Simulation summary

We ran HISS on O interstitial in amorphous In-Ga-O (In:Ga = 1:2) (at a site where it rests at charge 0 as a peroxide ion, with O bonded to Ga at 1.95 Å, In at 2.25 Å, and O bonded to Ga at 1.97 Å, In at 2.30 Å) (remark: a learned potential made the glass; not checked against measurements, and a related check on crystals missed; a single hole may be bound too weakly; one site in one model; includes a lasting rearrangement of the glass; a lower form of another sort isn't counted) and found that its (-1/0) CTL below the CBM is 1.07 eV, its (-2/-1) CTL below the CBM is 2.14 eV, its (-1/0) CTL above the VBM is 2.66 eV and its (-2/-1) CTL above the VBM is 1.58 eV.

When a V_O filled by two H in amorphous Ga-Zn-O, Ga:Zn = 5:1 (mean over sites) is calculated with r²SCAN (remark: a learned potential made the glass; not checked against measurements; the RPA puts such levels lower in energy), the (0/+2) CTL below the CBM is -0.11 eV and the (+2/0) charge transition level below the conduction band minimum, after any downhill hop in each charge state is 0.02 eV.

We ran r²SCAN on Cl on O's site in amorphous InGaZnO4 (at an O site originally bonded to Ga at 1.92 Å, Zn at 1.94 Å, Zn at 1.99 Å, Zn at 2.06 Å) (remark: a learned potential made the glass; not checked against measurements; one site in one model; in a larger cell the conduction band may take its electrons) and found that its (-1/+1) CTL below the CBM is -1.32 eV.

We ran r²SCAN on amorphous indium gallium oxide (3:1 In:Ga) with one O replaced by N (at an O site originally bonded to In at 2.13 Å, In at 2.21 Å, In at 2.31 Å, In at 2.64 Å) (remark: a learned potential made the glass; not checked against measurements, and a related check on crystals missed; a single hole may be bound too weakly; one site in one model) and found that its (0/+1) CTL below the CBM is 0.65 eV, its (-1/0) CTL below the CBM is -0.05 eV, its (0/+1) CTL above the VBM is 0.67 eV and its (-1/0) CTL above the VBM is 1.37 eV.

We ran DD-PBE0 on F_O in amorphous In-Ga-Zn-O (In:Ga:Zn = 2:3:1) (at an O site originally bonded to Ga at 1.84 Å, Ga at 1.85 Å, In at 2.16 Å) (remark: a learned potential made the glass; not checked against measurements; one site in one model; the ion has left its site, so it's more like an interstitial near a neutral vacancy) and found that its (-1/+1) CTL below the CBM is -0.17 eV.

We ran HSE06 (relaxed in HSE06) on O interstitial in amorphous In-Ga-O (In:Ga = 1:1) (at a site where it rests at charge 0 as a peroxide ion, with O bonded to Ga at 1.92 Å, In at 2.27 Å, and O bonded to Ga at 1.91 Å, Ga at 2.05 Å) (remark: a learned potential made the glass; not checked against measurements, and a related check on crystals missed; the RPA puts such levels lower in energy; one site in one model) and found that its (-2/0) CTL below the CBM is 0.69 eV.

We ran DD-PBE0 on N on O's site in amorphous In-Ga oxide (In:Ga = 2:1) (mean over sites) (remark: a learned potential made the glass; not checked against measurements, and a related check on crystals missed) and found that its (-1/+1) CTL below the CBM is 0.87 eV and its (-1/+1) CTL above the VBM is 2.36 eV.

We ran HSE on interstitial O in amorphous In-Ga-Zn oxide (In:Ga:Zn = 2:1:1) (at a site where it rests at charge 0 as a peroxide ion, with O bonded to Zn at 2.06 Å, In at 2.18 Å, In at 2.40 Å, and O bonded to In at 2.16 Å, In at 2.19 Å, Zn at 2.28 Å) (remark: a learned potential made the glass; not checked against measurements, and a related check on crystals missed; a single hole may be bound too weakly; one site in one model) and found that its (-1/0) CTL below the CBM is 0.49 eV, its (-2/-1) CTL below the CBM is 1.10 eV, its (-1/0) CTL above the VBM is 1.63 eV and its (-2/-1) CTL above the VBM is 1.02 eV.

When self-trapped holes (a peroxide at charge +2) in amorphous In-Ga-Zn oxide (In:Ga:Zn = 2:1:3) (on atoms within a few Å of an O site at the top of the valence band, originally bonded to Zn at 1.89 Å, Zn at 1.92 Å, Zn at 1.96 Å, In at 2.11 Å) is calculated with r²SCAN (remark: a learned potential made the glass; not checked against measurements, and a related check on crystals missed; a single hole may be bound too weakly; one site in one model; the holes would rather be in the valence band), the (0/+1) CTL below the CBM is 1.22 eV and the (0/+1) CTL above the VBM is -0.09 eV.

We ran HSE on molecular O2 trapped interstitially in an amorphous In/Ga/Zn oxide, In:Ga:Zn = 3:2:1 (at a site beside a void where it rests at charge 0 as a triplet O2 molecule, with O bonded to no metal, and O bonded to no metal) (remark: a learned potential made the glass; not checked against measurements, and a related check on crystals missed; one site in one model) and found that its (-1/0) CTL below the CBM is -0.22 eV.

When amorphous indium zinc oxide (5:1 In:Zn) with one O replaced by N (at an O site originally bonded to In at 2.08 Å, In at 2.13 Å, In at 2.17 Å, In at 2.27 Å) is calculated with DD-PBE0 (remark: a learned potential made the glass; not checked against measurements, and a related check on crystals missed; a single hole may be bound too weakly; one site in one model), the (0/+1) CTL below the CBM is 0.64 eV, the (-1/0) CTL below the CBM is 1.02 eV, the (0/+1) CTL above the VBM is 1.74 eV and the (-1/0) CTL above the VBM is 1.36 eV.

When H interstitial in amorphous Ga-Zn-O (Ga:Zn = 1:2) (156-atom sample no. 4) is calculated with HISS (remark: a learned potential made the glass; not checked against measurements), the E_CBM − ε(+1/-1) for the lowest-energy site at each q (hydride only at q = -1) is -0.17 eV and the energy separation EC − ET for the +1/-1 transition between the lowest-energy sites of the two charge states is -0.16 eV.